Simulation summary

Calculations on the reaction O-AlEt2* + N2H4 → O-AlEt(NHNH2)* + C2H6 (co-reactant's ligand exchange; following O-H* + AlEt3 → O-AlEt2* + C2H6; the grafted Al is bonded to one O and one OH of the surface) on hydroxylated α-cristobalite SiO₂(101) (single silanols, 4.9 OH/nm²) (periodic cell with a 1.63 nm² cross section) with HSE06-D3(BJ)//r2SCAN+rVV10 (remark: not checked against measurements; includes a rearrangement of the surface) yield an adsorption energy before reaction (negative if bound) of -1.22 eV.

With r2SCAN+rVV10, we obtain for the etch step (*N)3SiF + H2O(g) → (*N)2SiF(OH) + *NH (H2O breaking the Si-N back bond) on β-Si3N4(10-10) with 4.5 NH2 and 4.5 NH per nm² (1.32 nm² cell) (remark: not checked against measurements) an adsorption energy before reaction (negative if bound) of -0.67 eV and a reaction energy (from the separated reactants to the product, at the best site found) of -0.40 eV.

With rev-vdW-DF2//r2SCAN+rVV10, we obtain for the reaction O-H* + NbF5 → O-NbF4* + HF (first ligand exchange) on hydroxylated α-Al₂O₃(0001), with 15.3 bridging OH per nm² (periodic cell with a 1.37 nm² cross section) (remark: not checked against measurements; includes a rearrangement of the surface; other bonds change too) an adsorption energy before reaction (negative if bound) of -1.72 eV.

With ωB97M-V//r2SCAN+rVV10, we obtain for the reaction O-H* + Sn(NMe2)4 → O-Sn(NMe2)3* + HNMe2 (first ligand exchange) on hydroxylated HfO₂(-111) (monoclinic) with 2.3 terminal OH, 2.3 bridging OH and 2.3 H₂O per square nanometre (1.31 nm² slab cell) (remark: not checked against measurements) an adsorption energy before reaction (negative if bound) of -1.23 eV, a reaction energy (from the separated reactants to the separated products) of -0.11 eV, a reaction energy (from the separated reactants to the separated products, at the best site found) of -1.98 eV, a reaction energy (from the separated reactants to the adsorbed products, before desorption) of -1.21 eV and a desorption energy of the gaseous product of 1.10 eV.

With HSE06-D3(BJ)//r2SCAN+rVV10 with a ωB97M-V cluster correction, we obtain for the etch step (*C)2(*CH)CH + HF(g) → (*C)(*CH)CHF + *CH (HF breaking the C-C back bond) on diamond(100)-(2×1), with one H on each dimer atom (1.01 nm² cell) (remark: not checked against measurements) an adsorption energy before reaction (negative if bound) of -0.09 eV and a reaction energy (from the separated reactants to the product) of 3.43 eV.

With RPBE//r2SCAN+rVV10, we obtain for the etch step (*Ge)GeCl3 + H(g) → *Ge• + GeHCl3(g) (H• breaking the last Ge-Ge back bond) on Ge(111) covered by 1 ML H (one per top Ge atom) (lateral cell area of 1.25 nm²) (remark: not checked against measurements) an adsorption energy before reaction (negative if bound) of 0.07 eV and a reaction energy (from the separated reactants to the separated products, at the best site found) of -1.37 eV.

With rev-vdW-DF2//r2SCAN+rVV10, we obtain for the etch step (*Si)2SiCl2 + Cl(g) → (*Si)SiCl3 + *Si• (Cl• breaking the Si-Si back bond; once the site has reacted with 1 Cl2) on Si(111) covered by 1 ML Cl (one per top Si atom) (lateral cell area of 1.15 nm²) (remark: not checked against measurements; an adsorbed atom starts beneath the surface; includes the strain of a crowded layer; without the halogen atom's spin-orbit coupling) an adsorption energy before reaction (negative if bound) of -0.52 eV.

With HSE06-D3(BJ)//r2SCAN+rVV10, we obtain for the etch step (*O)SiF3 + HCl(g) → *OH + SiClF3(g) (HCl breaking the last Si-O back bond; once the site has reacted with 2 HF; the site also has a dative bond to *NH2) on amorphous Si₂N₂O with surface concentrations [NH₂] = 1.7 nm⁻², [OH] = 3.4 nm⁻² and [NH] = 3.4 nm⁻² (at the Si coordinated before reaction to three F (1.64, 1.64, 1.67 Å), one N (1.75 Å) and one O (1.77 Å), the 1.77 Å bond breaking, 1.18 nm² cell) (remark: not checked against measurements; a proton is already shared or passed in the adsorbed state; one patch of a glass that a learned potential made; one site of one small amorphous model; other bonds change too; the reference surface relaxed to a lower form; the surface is metastable, as it has a lower form) an adsorption energy before reaction (negative if bound) of -0.66 eV.

Calculations on the etch step *GaCl2 + HCl(g) → *GaCl2-Cl + H (on 1 N), where Cl is shared with Ga and Ga (HCl splitting its H-Cl bond) on GaN(0001):Cl (3 Cl per 4 top Ga) (lateral cell area of 1.05 nm²) with HSE06-D3(BJ)//r2SCAN+rVV10 (remark: not checked against measurements; the polar slab has an unscreened field) yield an adsorption energy before reaction (negative if bound) of -0.22 eV and a reaction energy (from the separated reactants to the product) of 0.78 eV.

Calculations on the reaction W(NtBu)2(NMe2)2 → W(NtBu)2(NMe2)* + NMe2* (dissociative adsorption) on clean TiN(100) (1.16 nm² slab cell) with rev-vdW-DF2//r2SCAN+rVV10 (remark: not checked against measurements) yield an adsorption energy before reaction (negative if bound) of -2.71 eV, a reaction energy (from the separated reactants to the product) of -1.95 eV and a reaction energy (from the separated reactants to the product, at the best site found) of -2.87 eV.